{"formula": "Ca₃In₂Ge₃", "sg": "#63", "xc": "r2SCAN", "indium 5s occupation number per atom": 1.2, "indium 5s band centre (filled states only, Fermi level at zero) [eV]": -6.23, "indium 5p occupation number per atom": 2.2, "indium 5p band centre (filled states only, Fermi level at zero) [eV]": -3.82, "germanium 4s occupation number per atom": 1.6, "germanium 4s band centre (filled states only, Fermi level at zero) [eV]": -8.22}
{"formula": "KIrP", "sg": "P4/nmm", "xc": "r2SCAN+rVV10", "potassium 3p occupation number per atom": 6.0, "potassium 3p band centre (filled states only, Fermi level at zero) [eV]": -15.59, "iridium 5d occupation number per atom": 7.8, "iridium 5d band centre (filled states only, Fermi level at zero) [eV]": -4.21, "phosphorus 3p occupation number per atom": 3.7, "phosphorus 3p band centre (filled states only, Fermi level at zero) [eV]": -5.09}
{"formula": "C4H4Br4O4Pb3", "sg": "Pbcn", "xc": "r2SCAN+rVV10", "lead 6s occupation number per atom": 2.0, "normalized first moment of the occupied Pb 6s projected density of states about the VBM [eV]": -5.85, "lead 6p occupation number per atom": 1.0, "normalized first moment of the occupied Pb 6p projected density of states about the VBM [eV]": -2.48, "hydrogen 1s occupation number per atom": 0.7, "normalized first moment of the occupied H 1s projected density of states about the VBM [eV]": -5.07}
{"formula": "Mg₂In₈Ga", "sg": "#123", "xc": "r2SCAN", "gallium 4p occupation number per atom": 2.0, "gallium 4p band centre (filled states only, Fermi level at zero) [eV]": -3.65}
{"formula": "KBr₄", "sg": "#2", "xc": "r2SCAN+rVV10", "potassium 3p occupation number per atom": 6.0, "normalized first moment of the occupied K 3p projected density of states about the VBM [eV]": -12.42, "bromine 4p occupation number per atom": 5.2, "normalized first moment of the occupied Br 4p projected density of states about the VBM [eV]": -1.83}
{"formula": "Zr₃Co₆Ga₂", "sg": "#229", "xc": "r2SCAN", "zirconium 4d occupation number per atom": 3.1, "zirconium 4d band centre (filled states only, Fermi level at zero) [eV]": -2.29, "cobalt 3d occupation number per atom": 7.8, "cobalt 3d band centre (filled states only, Fermi level at zero) [eV]": -2.51, "gallium 4s occupation number per atom": 1.2, "gallium 4s band centre (filled states only, Fermi level at zero) [eV]": -7.58}
{"formula": "RbTa₃O₆(SeO₃)₂", "sg": "#164", "xc": "r2SCAN", "oxygen 2p occupation number per atom": 4.9, "normalized first moment of the occupied O 2p projected density of states about the VBM [eV]": -2.46}
{"formula": "Na2CdGe2Se6", "sg": "Cc", "xc": "r2SCAN+rVV10", "cadmium 4d occupation number per atom": 10, "normalized first moment of the occupied Cd 4d projected density of states about the VBM [eV]": -7.71, "germanium 4s occupation number per atom": 1.3, "normalized first moment of the occupied Ge 4s projected density of states about the VBM [eV]": -9.41, "germanium 4p occupation number per atom": 2.3, "selenium 4p occupation number per atom": 4.7}
{"formula": "Ba2PtAu3Sn4", "sg": "P-4m2", "xc": "r2SCAN", "tin 5s occupation number per atom": 1.6, "tin 5s band centre (filled states only, Fermi level at zero) [eV]": -7.36, "tin 5p occupation number per atom": 3.1, "tin 5p band centre (filled states only, Fermi level at zero) [eV]": -2.96}
{"formula": "BaOsTeO₆", "sg": "#149", "xc": "r2SCAN", "tellurium 5p occupation number per atom": 1.3, "normalized first moment of the occupied Te 5p projected density of states about the VBM [eV]": -7.65, "oxygen 2p occupation number per atom": 4.9, "normalized first moment of the occupied O 2p projected density of states about the VBM [eV]": -4.97}
{"formula": "CePuI₄", "sg": "#74", "xc": "r2SCAN+U", "iodine 5p occupation number per atom": 5.2, "iodine 5p band centre (filled states only, Fermi level at zero) [eV]": -4.53}
{"formula": "YNbGe", "sg": "P4/nmm", "xc": "r2SCAN", "yttrium 4d occupation number per atom": 2.0, "yttrium 4d band centre (filled states only, Fermi level at zero) [eV]": -1.85, "niobium 4d occupation number per atom": 4.2, "niobium 4d band centre (filled states only, Fermi level at zero) [eV]": -1.86, "germanium 4s occupation number per atom": 1.3, "germanium 4s band centre (filled states only, Fermi level at zero) [eV]": -8.73}
{"formula": "Hf₃ZrCN₃", "sg": "#221", "xc": "r2SCAN", "hafnium 5d occupation number per atom": 2.4, "hafnium 5d band centre (filled states only, Fermi level at zero) [eV]": -4.54, "zirconium 4d occupation number per atom": 2.4, "zirconium 4d band centre (filled states only, Fermi level at zero) [eV]": -4.45, "carbon 2p occupation number per atom": 3.4, "carbon 2p band centre (filled states only, Fermi level at zero) [eV]": -4.12}
{"formula": "Ta₂Fe₅AlB₂", "sg": "#127", "xc": "r2SCAN", "boron 2p occupation number per atom": 2.7, "boron 2p band centre (filled states only, Fermi level at zero) [eV]": -4.33}
{"formula": "Fe₂IrPd₂Pt₂", "sg": "#12", "xc": "r2SCAN", "platinum 5d occupation number per atom": 9.0, "platinum 5d band centre (filled states only, Fermi level at zero) [eV]": -3.50}
{"formula": "NaBi₂NbO₆", "sg": "#14", "xc": "r2SCAN", "oxygen 2p occupation number per atom": 5.0, "normalized first moment of the occupied O 2p projected density of states about the VBM [eV]": -2.60}